Simulation summary

With DD-RSH-CAM, we obtain for C₆Cl₄S₆Ru₂ (space group C2/m) (P = 2 GPa) a computed E_g of 3.8 eV.
With HISS, we obtain for a two-dimensional (2D) nanosheet of ordered W₀.₅Mo₀.₅S₁.₅Se₀.₅ (+2% in-plane uniaxial strain perpendicular to the shortest lattice vector) a computed E_g of 2.1 eV.
With rVV10, we obtain for Fe₃CoPd₂ (space group C2/m) a computed E_g of 0.0 eV.
Calculations on Ga₄SnSb₂Se (space group I4̄2m) with HSE06 yield a computed E_g of 0.6 eV.
With PBEsol+DMFT, we obtain for TiTa₂Mo (space group P4/mmm) a computed E_g of 0.0 eV.
With LDA, we obtain for BaSbAs₂ (space group C2/m) (sheared by +2.25% between the [010] and [100] axes) a computed E_g of 0.0 eV.
Calculations on FrK₂Ag₃Sb₂ (space group R3̄m) with HSE06 yield a computed E_g of 1.7 eV.
Calculations on VNi₂Al (space group P4/mmm) (biaxial ε_∥ = +2%, (001) plane) with MS-PBEl yield a computed E_g of 0.0 eV. In the lab, unstrained VNi2Al (Heusler, Fm-3m) shows a band gap of 0 eV (a metal, no gap).
Calculations on VCo₅Al₂ (space group R3̄m) with r²SCAN (remark: doubtful) yield a computed E_g of 0.0 eV.
Calculations on Au₂AgSn (space group R3m) (in the Au₂CuSn lattice) with HSE12+SOC yield a computed E_g of 0.0 eV.
Calculations on YPdAl₅ (space group P4/mmm) with r²SCAN+D3(BJ)-ATM yield a computed E_g of 0.0 eV.
Calculations on TaCo₃Al₂ (space group P4/mmm) with HSE06 yield a computed E_g of 0.0 eV.
Calculations on MnFe2Al3 (space group Cmmm) (at 6 GPa) with WC yield a computed E_g of 0.0 eV.
With r²SCAN, we obtain for ZnS (space group P6₃/mmc) a computed E_g of 0.8 eV. In the lab, ZnS (zincblende, F-43m) shows a band gap of 3.68 eV (300 K).
With LDA, we obtain for BaV₃O₈ (space group C2/m) a computed E_g of 0.0 eV.
With HSE06+D3, we obtain for C₂₆H₁₂F₂N₂O₄ (space group P2₁/c) a computed E_g of 2.5 eV.
Calculations on ZrSc₂Ti₃Sn₃ (space group Amm2) with HSE06 yield a computed E_g of 0.0 eV.
With PBEsol, we obtain for NbNi₂Ag₃Al₂ (space group P3m1) a computed E_g of 0.0 eV.
Calculations on Fe₃In (space group P6₃/mmc) (parallel spin alignment) with r²SCAN yield a computed E_g of 0.0 eV.
With HSE06, we obtain for ordered RbCuS₀.₅Te₀.₅ (space group Amm2) (uniaxial strain ∥ [010]: +3%) a computed E_g of 2.5 eV.
Calculations on PdCrO4 (space group Cmmm) (spins up-up-down) with rMS-RPBEl yield a computed E_g of 0.0 eV.
With OFR2, we obtain for LaRu₂Ga (space group Cmcm) a computed E_g of 0.0 eV.
Calculations on purple plague (AuAl₂) (biaxially strained by +2% in the (111) plane, cell otherwise fixed) with HSE06 yield a computed E_g of 0.0 eV. Experiment gives unstrained AuAl2 (Fm-3m) a band gap of 0 eV (a metal, no gap).
With HSE06@PBE, we obtain for ordered GaSe₀.₇₅S₀.₂₅ (space group Cm) (sheared by +2.25% between the [010] and [100] axes) a computed E_g of 1.9 eV.